crystal; symmetry; case; method; remark; result
WTiSi2; Pmn21; -; rev-vdW-DF2; doubtful: it includes the strain energy of another functional's geometry; ΔHf -0.36 eV per atom
Ti3Co5Al2; P4/mmm; (101) surface, 11.4 Å film; DFT (PBEsol); -; calculated band-gap energy 0.00 eV
rhombohedral Ga3Al3B2P8; R3m; -; AM05; doubtful: it includes the strain energy of another functional's geometry; ΔHf -0.28 eV per atom
monoclinic Ru3Pt2Ag (010) surface; Cm; film thickness 6.8 Å; hybrid DFT (HSE06); -; WF 4.58 eV
paramelaconite (Cu4O3); -; P_O (site 1 of 2), substituted fraction x = 1/12; DFT (r2SCAN); -; "a 5.918 Å; c 9.930 Å; average distance from the dopant site to its 4 nearest neighbors 2.110 Å; relative change in mean atomic volume 4.896 %"
orthorhombic YBi3O4Se2; Amm2; -; DFT (PBEsol); -; volume 17.9 Å³/atom
ZrCd; P4/nmm; -; DFT (r2SCAN); -; volume 21.8 Å³/atom
hexagonal Cu3In; P63/mmc; Sn_In, substituted fraction x = 1/6; SG4; -; substitution energy E_sub -0.20 eV
trigonal PtSSe; P3m1; neutral Se_Pt (next to 6 S), supercell of 36 atoms; r2SCAN+rVV10; -; "mean radial displacement of the defect's first coordination shell (positive outward) 0.138 Å; greatest distance moved by any host atom 0.154 Å"
hexagonal Ti4InC2P (11-20) surface; P-6m2; film thickness 7.8 Å; r2SCAN+SOC; -; WF 3.75 eV
monoclinic Lu2Ge2O7 (110) surface; C2/m; film thickness 10.7 Å; hybrid DFT (HSE06); -; surface formation energy 0.95 J/m^2
orthorhombic Pt3Sn2; Pnma; -; PET-OMat-S (machine-learned potential); without LO-TO splitting; top zone-centre optical mode 213 1/cm
Ag5Cu2; C2/m; -; DFT (r2SCAN); -; DOS within ~0.4 eV of EF 0.279 states/eV per atom
double perovskite Sc2MnNiO6; -; neutral v_Mn, 40 atoms per supercell, pure elements as reference; r2SCAN+rVV10; "not the ground state; doubtful: it includes the strain energy of another functional's geometry"; defect formation enthalpy ΔHf 7.36 eV
Sr3SeTe2; Immm; (001) surface, 6.9 Å film; optB88-vdW; -; CBM depth below vacuum 2.72 eV
tetragonal Pb2SeTe (101) surface; P4/nmm; film thickness 8.4 Å; TASK; -; CBM depth below vacuum 3.09 eV
PbFAt; -; Ag_Pb in a sheet, substituted fraction x = 1/8; hybrid DFT (HSE06); doubtful: it includes the strain energy of another functional's geometry; substitution energy E_sub 1.94 eV
trigonal NbWS2Se2; P3m1; neutral v_Se (site 4 of 4), supercell of 48 atoms; DFT-LDA; -; DOS within ~0.4 eV of EF 0.329 states/eV per atom
SnGe3O8; C2/m; Fe substituting for Ge (site 2 of 2), 1 in 9; DFT (r2SCAN); doubtful: two programs disagree under PBEsol; substitution energy E_sub 1.69 eV
Hf3AlC2 MAX phase; P63/mmc; neutral v_Al, 36 atoms per supercell, pure elements as reference; DFT (r2SCAN); -; defect formation enthalpy ΔHf 3.02 eV
monoclinic ScIn2Al3N6; Cm; -; vdW-DF-cx; -; "calculated largest energy gap near the Fermi level 1.849 eV; calculated ε(lowest unoccupied) − ε(highest occupied) 1.849 eV"
Rb3K2AgSb2; R-3m; neutral Rb vacancy (next to 6 K, 2 Rb and 6 Sb), 32-atom cell; DFT (r2SCAN); -; "total spin moment per cell 0.999 Bohr magnetons; largest local magnetic moment (spin contribution) 0.046 Bohr magnetons"
hexagonal Be2Hf; P6/mmm; neutral v_Be, supercell of 36 atoms; DFT (r2SCAN); -; "mean radial displacement of the defect's first coordination shell (positive outward) 0.098 Å; greatest distance moved by any host atom 0.190 Å"
monoclinic BaN6 (010) surface; P21/m; film thickness 6.5 Å; hybrid DFT (HSE06); -; CBM depth below vacuum 0.97 eV